ZrTiY (P3m1, #156) was studied in PBEsol, where its formation energy per atom equals 0.22 eV/atom.

Mg5HgO6 (P-6m2) was studied in SevenNet-0 (machine-learned potential), where its formation energy per atom equals -2.19 eV/atom.

CoRuSc2 (Fm-3m, #225) was studied in HSE06 (remark: doubtful: it includes the strain energy of another functional's geometry), where its formation energy per atom equals -0.48 eV/atom.

Th4N4BrF3 (I4mm, #107) was studied in PBEsol, where its formation energy per atom equals -2.52 eV/atom.

Pd2P (Fm-3m, #225) was studied in HSE06 (remark: doubtful: it includes the strain energy of another functional's geometry), where its formation energy per atom equals -0.51 eV/atom.

Sb3AlN3As (Pm, #6) was studied in LDA (remark: doubtful: it includes the strain energy of another functional's geometry), where its formation energy per atom equals -0.13 eV/atom.

Within PET-MAD-S 1.6 (machine-learned potential), TiAl2Si2 (P-3m1) is found to have a formation energy per atom of -0.09 eV/atom.

Within optB88-vdW, AuNi5 (P4/mmm, #123) is found to have a formation energy per atom of 0.08 eV/atom.

GaB2N2P (P3m1) was studied in BEEF-vdW, where its formation energy per atom equals -0.10 eV/atom.

Al2Ag3Zn3 (P-62m, #189) was studied in LDA (remark: doubtful: it includes the strain energy of another functional's geometry), where its formation energy per atom equals 0.06 eV/atom.

Within MACE-MPA-0 (machine-learned potential), Ti3HfZr2O2 (Imm2, #44) is found to have a formation energy per atom of -1.46 eV/atom.

CaHAs (Pnma, #62) was studied in r²SCAN, where its formation energy per atom equals -0.82 eV/atom.

Within AM05, Mo3W3Pt2 (R32) is found to have a formation energy per atom of -0.07 eV/atom.

Ga3Ba2Si (P-6m2, #187) was studied in optPBE-vdW, where its formation energy per atom equals -0.50 eV/atom.

Cu2La2Ba2S4TeSe (Amm2, #38) was studied in PBEsol, where its formation energy per atom equals -1.65 eV/atom.

Ga2Sc6N (Fm-3m, #225) was studied in SCAN (remark: doubtful: it includes the strain energy of another functional's geometry), where its formation energy per atom equals -0.85 eV/atom.